Calculated properties

nickel (Fm-3m), O adatom on the (111) surface, stepped (557) surface, unreconstructed, close-packed {100}-faceted steps, 12.0 Å terraces, O adsorbed every 7.3 Å along the step, coordinated to 2 Ni at its edge and 2 at its base by PBEsol => μ(O) 0.1 μB